| Crystal | Space group | Functional | Average volume per atom [Å³ per atom] |
|---|---|---|---|
| ZnCuIr2 | P4mm, tetragonal | PET-OMAD-S (machine-learned potential) | 13 |
| Cd2RbCsOSe2 | P-1, triclinic | HSE06 | 29 |
| GaPdRuHf | I-4m2, tetragonal | r2SCAN+rVV10 | 15 |
| CaAuCuGe2 | I-4m2 | r2SCAN | 19 |